{"compound": "Tl2Zn3S4", "space_group": "Ibam", "method": "DFT-r2SCAN", "volumetric mass density [g/cm3]": 5.89, "energy relative to competing phases [meV atom⁻¹]": 67, "atomisation energy per atom [eV per atom]": 3.00}
{"compound": "MgPo", "space_group": "R-3m", "experimental value": "MgPo (NiAs type, P63/mmc): density 6.7 g/cm³ (calculated from lattice parameters)", "method": "r²SCAN+rVV10", "volumetric mass density [g/cm3]": 6.81, "energy relative to competing phases [meV atom⁻¹]": 19, "atomisation energy per atom [eV per atom]": 2.84}
{"compound": "TaF3", "space_group": "Immm", "method": "rev-vdW-DF2", "volumetric mass density [g/cm3]": 7.67, "energy relative to competing phases [meV atom⁻¹]": 316, "DOS at EF [per eV per atom]": 0.38}
{"compound": "AgCuZn2Au2Si2Te8", "space_group": "P1", "method": "DFT-r2SCAN", "volumetric mass density [g/cm3]": 6.42, "energy relative to competing phases [meV atom⁻¹]": 42, "atomisation energy per atom [eV per atom]": 2.94}
{"compound": "HgCd2ZnSb4", "space_group": "Pc", "method": "DFT-r2SCAN", "volumetric mass density [g/cm3]": 7.20, "energy relative to competing phases [meV atom⁻¹]": 39, "atomisation energy per atom [eV per atom]": 1.83}
{"compound": "Cs4Hg3Zn3Si2Se12", "space_group": "C2/c", "method": "DFT-r2SCAN", "volumetric mass density [g/cm3]": 5.23, "energy relative to competing phases [meV atom⁻¹]": 21, "atomisation energy per atom [eV per atom]": 2.86}
{"compound": "Ni4CuBe8", "space_group": "R-3m", "method": "DFT-r2SCAN", "volumetric mass density [g/cm3]": 5.44, "energy relative to competing phases [meV atom⁻¹]": 40, "atomisation energy per atom [eV per atom]": 4.37, "DOS at EF [per eV per atom]": 0.39}
{"compound": "Ni2RhIr2", "space_group": "Cm", "method": "r²SCAN+rVV10", "volumetric mass density [g/cm3]": 15.99, "energy relative to competing phases [meV atom⁻¹]": 29, "atomisation energy per atom [eV per atom]": 6.16, "DOS at EF [per eV per atom]": 1.07}
{"compound": "MgMo2N3", "space_group": "P6_3/mmc", "method": "DFT-r2SCAN", "volumetric mass density [g/cm3]": 7.28, "energy relative to competing phases [meV atom⁻¹]": 54, "atomisation energy per atom [eV per atom]": 5.39, "DOS at EF [per eV per atom]": 0.20}
{"compound": "Mn2WSi", "space_group": "Fm-3m", "method": "DFT-PBEsol", "volumetric mass density [g/cm3]": 11.34, "energy relative to competing phases [meV atom⁻¹]": -1, "DOS at EF [per eV per atom]": 0.34}
{"compound": "Hg4Fe2In3Cr3O16", "space_group": "R-3m", "method": "r²SCAN+U", "volumetric mass density [g/cm3]": 7.75, "energy relative to competing phases [meV atom⁻¹]": 51}
{"compound": "PtI2", "space_group": "Cmce", "experimental value": "PtI2 (P21/c): density 7.65 g/cm³; PtI2 (phase not stated): cohesive energy 2.87 eV per atom (heats of formation)", "method": "DFT-r2SCAN", "volumetric mass density [g/cm3]": 6.79, "atomisation energy per atom [eV per atom]": 2.91}
{"compound": "K2Ba6Pt3", "space_group": "P-3m1", "method": "r²SCAN+rVV10", "volumetric mass density [g/cm3]": 4.55, "energy relative to competing phases [meV atom⁻¹]": 5, "atomisation energy per atom [eV per atom]": 3.59, "DOS at EF [per eV per atom]": 0.58}
{"compound": "V2O3F", "space_group": "Pmma", "experimental value": "V2O3F (rutile, P42/mnm): density 4.57 g/cm³ (X-ray density, X-ray cell)", "method": "r²SCAN+U", "volumetric mass density [g/cm3]": 4.50, "energy relative to competing phases [meV atom⁻¹]": 3}
{"compound": "Nd10Bi5O11", "space_group": "I4/m", "method": "r²SCAN+rVV10", "volumetric mass density [g/cm3]": 7.74, "energy relative to competing phases [meV atom⁻¹]": 77, "DOS at EF [per eV per atom]": 0.21}
{"compound": "Li10Bi4Te3", "space_group": "P4/mmm", "method": "r²SCAN+rVV10", "volumetric mass density [g/cm3]": 5.35, "energy relative to competing phases [meV atom⁻¹]": 41, "atomisation energy per atom [eV per atom]": 2.77, "DOS at EF [per eV per atom]": 0.17}
{"compound": "UNbO5", "space_group": "C2/m", "method": "DFT-r2SCAN", "volumetric mass density [g/cm3]": 6.12, "atomisation energy per atom [eV per atom]": 6.90}
{"compound": "YBiV2O8", "space_group": "I-4", "method": "DFT-r2SCAN", "volumetric mass density [g/cm3]": 5.96, "atomisation energy per atom [eV per atom]": 5.90}
{"compound": "CaCuOI2", "space_group": "C2/m", "system": "no spin", "method": "r²SCAN+rVV10", "volumetric mass density [g/cm3]": 4.90, "atomisation energy per atom [eV per atom]": 3.65}
{"compound": "SnGeO4", "space_group": "I4_1/a", "method": "DFT-r2SCAN", "volumetric mass density [g/cm3]": 6.83, "energy relative to competing phases [meV atom⁻¹]": 120, "atomisation energy per atom [eV per atom]": 4.81}
{"compound": "Y2Te3", "space_group": "Cmcm", "method": "optB86b-vdW", "volumetric mass density [g/cm3]": 5.89, "energy relative to competing phases [meV atom⁻¹]": 39, "DOS at EF [per eV per atom]": 0.02}
{"compound": "HgCd2Te2Se", "space_group": "Cmc2_1", "method": "r²SCAN+rVV10", "volumetric mass density [g/cm3]": 6.45, "energy relative to competing phases [meV atom⁻¹]": 35, "atomisation energy per atom [eV per atom]": 2.27}
{"compound": "La2MgO4", "space_group": "Pbcm", "method": "DFT-r2SCAN", "volumetric mass density [g/cm3]": 6.01, "energy relative to competing phases [meV atom⁻¹]": 59, "atomisation energy per atom [eV per atom]": 6.41}
{"compound": "Sc2Se3", "space_group": "R-3c", "experimental value": "Sc2Se3 (Fddd): cohesive energy 4.91 eV per atom (heats of formation); Sc2Se3 (Sc2S3 type, orthorhombic, Fddd): density 4.55 g/cm³ (298 K)", "method": "DFT-r2SCAN", "volumetric mass density [g/cm3]": 4.47, "energy relative to competing phases [meV atom⁻¹]": 46, "atomisation energy per atom [eV per atom]": 5.05}
{"compound": "Mg11NiO12", "space_group": "P4/mmm", "method": "r²SCAN+U", "volumetric mass density [g/cm3]": 3.86, "energy relative to competing phases [meV atom⁻¹]": 2}
{"compound": "InCl", "space_group": "Fm-3m", "experimental value": "InCl (P213): density 4180 kg/m³, or 4.18 g/cm³ (298 K)", "method": "optB86b-vdW", "volumetric mass density [g/cm3]": 3.90, "energy relative to competing phases [meV atom⁻¹]": 51}
{"compound": "InGeTe2", "space_group": "P4/mmm", "method": "DFT-r2SCAN", "volumetric mass density [g/cm3]": 6.45, "energy relative to competing phases [meV atom⁻¹]": 138, "atomisation energy per atom [eV per atom]": 2.87, "DOS at EF [per eV per atom]": 0.45}
{"compound": "MgHf(BO3)2", "space_group": "R-3", "method": "r²SCAN+rVV10", "volumetric mass density [g/cm3]": 5.48, "energy relative to competing phases [meV atom⁻¹]": 6, "atomisation energy per atom [eV per atom]": 6.93}
{"compound": "MAX-phase Ti2GaC", "method": "DFT-r2SCAN", "volumetric mass density [g/cm3]": 5.41, "energy relative to competing phases [meV atom⁻¹]": -18, "atomisation energy per atom [eV per atom]": 5.80, "DOS at EF [per eV per atom]": 0.31}
{"compound": "SrCu2O4", "space_group": "Ibam", "method": "r²SCAN+U", "volumetric mass density [g/cm3]": 4.81, "energy relative to competing phases [meV atom⁻¹]": 9}
{"compound": "CdSb2", "space_group": "I4_122", "method": "r²SCAN+rVV10", "volumetric mass density [g/cm3]": 6.27, "energy relative to competing phases [meV atom⁻¹]": 20, "atomisation energy per atom [eV per atom]": 2.34}
{"compound": "ZnIn2SnP4", "space_group": "P-42m", "method": "r²SCAN+rVV10", "volumetric mass density [g/cm3]": 4.67, "energy relative to competing phases [meV atom⁻¹]": 9, "atomisation energy per atom [eV per atom]": 3.38}